rev-vdW-DF2 predicts that the reaction Si3H8* → SiH3SiH2* + SiH3* on Ni-terminated δ-Ni2Si(100) (axes b < a < c) precovered with 5.7 Cl per nm² (A = 1.05 nm²) (remark: this method missed its lab check on clean surfaces' barriers; the layer rearranges into a higher form than its reference, and a lower one may exist; an adsorbate has partly split; only an estimate, as no saddle converged) has a reverse activation barrier from the separately adsorbed products of 2.35 eV.
RPBE//rev-vdW-DF2 gives the dissociation of SiH3CH3* into SiH2CH3* and H* on the Si-terminated Mo3Si(110) surface precovered with 17.7 Si atoms/nm² (A = 1.35 nm²) (remark: the surface itself rearranges; the layer rearranges into a lower form than its reference; the search may have missed a lower arrangement of the layer) a reverse activation barrier from the separately adsorbed products of 1.39 eV.
rev-vdW-DF2 predicts that the surface reaction SiH2Cl2* → SiH2Cl* + Cl* on NiSi (111), Ni/Si-terminated, carrying 1.9 Cp per nm² beforehand (A = 1.54 nm²) (remark: this method missed its lab check on clean surfaces' barriers; getting through the layer probably has a higher barrier; only an estimate, as no saddle converged) has a reverse activation barrier from the separately adsorbed products of 1.52 eV and an energy of the transition state relative to the gas-phase reactant of -0.42 eV.
rev-vdW-DF2 gives the decomposition of N2O* to NO* + N* over Mo(110) in the presence of coadsorbed cyclopentadienyl (Cp) at 2.3 nm⁻² (A = 1.75 nm²) (remark: this method missed its lab check on clean surfaces' barriers) a reverse activation barrier from the separately adsorbed products of 2.41 eV and an energy of the transition state relative to the gas-phase reactant of -2.82 eV.
RPBE//rev-vdW-DF2 predicts that the reaction Si2H6* → SiH3SiH2* + H* on Si-terminated NiSi2(111) precovered with 5.2 CH2CHCH2 per nm² (1.15 nm² cell) (remark: the surface itself rearranges; the layer rearranges into a higher form than its reference, and a lower one may exist; the layer has a lower arrangement that the search missed; counts from the reactant's rearranged layer; the search may have missed a lower arrangement of the layer) has a reverse activation barrier from the separately adsorbed products of 1.63 eV.
RPBE//rev-vdW-DF2 gives N2* → 2 N* on NH-precovered Ir(211) (9.1 NH/nm²) (A = 1.09 nm²) (remark: the barrier may be too high, as the path starts above the reactants' lowest state) a reverse activation barrier from the separately adsorbed products of 1.17 eV, an energy of the transition state relative to the gas-phase reactant of 3.26 eV and an energy of the transition state less that on the clean surface, both relative to the gas of 1.86 eV.
optB88-vdW//rev-vdW-DF2 gives HCOOH* → CHOH* + O* on Ru(0001) precovered with 2.9 PF3/nm² (A = 1.02 nm²) (remark: the same calculation in rev-vdW-DF2 missed its lab check on clean surfaces' barriers; an adsorbed state may be short-lived) a reverse activation barrier from the separately adsorbed products of 1.24 eV.
rev-vdW-DF2 gives the reaction WOCl4* + Si* → WOCl3* + SiCl* on Si-terminated tetragonal WSi2(112) precovered with 12.1 O per nm² (A = 1.24 nm²) (remark: this method missed its lab check on clean surfaces' barriers; the surface itself rearranges; the layer rearranges into a higher form than its reference, and a lower one may exist; an adsorbed state may be short-lived; the barrier may be far too high, as the path may not begin at the reactant's lowest pose; may include a further rebuilding of the surface; a lower path may have been missed) a reverse activation barrier from the separately adsorbed products of 4.03 eV.
rev-vdW-DF2 predicts that the SiH3Cl* → SiH2Cl* + H* reaction on PF3-precovered (3.1 PF3/nm²) RuSi(110) of CsCl type with Ru/Si termination (A = 0.97 nm²) (remark: this method missed its lab check on clean surfaces' barriers) has a reverse activation barrier from the separately adsorbed products of 0.42 eV, an energy of the transition state relative to the gas-phase reactant of -1.08 eV and an energy of the transition state less that on the clean surface, both relative to the gas of 0.27 eV.
RPBE//rev-vdW-DF2 gives the reaction HI* → H* + I* on Rh(111) precovered with 1.9 (MeCp) per nm² (A = 1.57 nm²) (remark: the saddle is mainly another motion than the bond's breaking) a reverse activation barrier from the separately adsorbed products of 1.99 eV.
optB88-vdW//rev-vdW-DF2 predicts that the surface reaction Si2H6(ads) → 2 SiH3(ads) on Si-terminated tetragonal MoSi2(112) with 19.4 Mo per nm² coadsorbed (A = 1.24 nm²) (remark: the same calculation in rev-vdW-DF2 missed its lab check on clean surfaces' barriers; the surface itself rearranges; an adsorbed state may be short-lived; the layer rearranges into a lower form than its reference; the path may rise further; only an estimate, as no saddle converged; further bonds break past the saddle) has a reverse activation barrier from the separately adsorbed products of 1.65 eV.
RPBE//rev-vdW-DF2 gives Si2H6* + Br* → SiH3SiH2* + HBr* on TaSi2(10-12) (Si termination, precovered with 7.9 Br per nm²) (A = 1.53 nm²) (remark: the surface itself rearranges; an adsorbed state may be short-lived; the layer has a lower arrangement that the search missed; the barrier may be too high, as the path starts above the reactants' lowest state; the layer rearranges into a higher form than its reference, and a lower one may exist; may include a further rebuilding of the surface) a reverse activation barrier from the separately adsorbed products of 1.63 eV.
optB88-vdW//rev-vdW-DF2 predicts that the reaction Si3H8* → SiH3SiHSiH3* + H* on Co/Si-terminated CoSi(100) precovered with 3.2 Me-amd per nm² (1.56 nm² cell, Me-amd: N,N'-dimethylacetamidinate) (remark: the same calculation in rev-vdW-DF2 missed its lab check on clean surfaces' barriers; the layer rearranges into a lower form than its reference; the layer has a lower arrangement that the search missed; the barrier may be far too high, as the path may not begin at the reactant's lowest pose) has a reverse activation barrier from the separately adsorbed products of 1.01 eV.
optB88-vdW//rev-vdW-DF2 predicts that SiH3Cl* → SiH3* + Cl* on Co-precovered, Si-terminated CoSi2(111) (5.4 Co/nm²) (A = 1.12 nm²) (remark: the same calculation in rev-vdW-DF2 missed its lab check on clean surfaces' barriers; the barrier may be too low, as DFT didn't follow the whole path) has a reverse activation barrier from the separately adsorbed products of 0.91 eV and an energy of the transition state relative to the gas-phase reactant of -1.65 eV.
rev-vdW-DF2 gives the reaction TaCl* → Ta* + Cl* on Al-terminated Al3Ta(110) precovered with 17.2 Al per nm² (A = 1.4 nm²) (remark: this method missed its lab check on clean surfaces' barriers; the surface itself rearranges; an adsorbed state may be short-lived; a lower path, on which other bonds change too, may exist) a reverse activation barrier from the separately adsorbed products of 0.12 eV.
rev-vdW-DF2 predicts that the formation of CoCl* and Cl* from CoCl2* on the Al/Co-terminated CoAl(110) slab at an initial coverage of 17.6 Co* per nm² (A = 0.91 nm²) (remark: this method missed its lab check on clean surfaces' barriers; an adsorbed state may be short-lived; the barrier may be too high, as the path starts above the reactants' lowest state) has a reverse activation barrier from the separately adsorbed products of 0.55 eV.
optB88-vdW//rev-vdW-DF2 predicts that the reaction Al(CH3)3* → Al(CH3)2* + CH3* on Al-terminated Al3Ti(110) precovered with 3.6 CH3CH(CH3)O per nm² (1.4 nm² cell) (remark: the same calculation in rev-vdW-DF2 missed its lab check on clean surfaces' barriers; the layer rearranges into a higher form than its reference, and a lower one may exist; an adsorbed state may be short-lived; the saddle has no imaginary mode on a rigid slab) has a reverse activation barrier from the separately adsorbed products of 1.06 eV.
r2SCAN+rVV10//rev-vdW-DF2 predicts that the Si2H6* → SiH3SiH2* + H* step on IrSi(011) with Si termination, axes b < a < c, and 5.1 F per nm² preadsorbed (A = 1.57 nm²) (remark: the same calculation in rev-vdW-DF2 missed its lab check on clean surfaces' barriers; a bond is so stretched that an adsorbate may be little more than its pieces) has a reverse activation barrier from the separately adsorbed products of 2.39 eV.
optB88-vdW//rev-vdW-DF2 gives SiHCl3* → SiHCl2* + Cl* on Si-terminated RhSi(011) (MnP type, b < a < c) with 20.2 Rh nm⁻² preadsorbed (A = 1.58 nm²) (remark: the same calculation in rev-vdW-DF2 missed its lab check on clean surfaces' barriers; the saddle is mainly another motion than the bond's breaking) a reverse activation barrier from the separately adsorbed products of 2.66 eV and an energy of the transition state relative to the gas-phase reactant of -0.73 eV.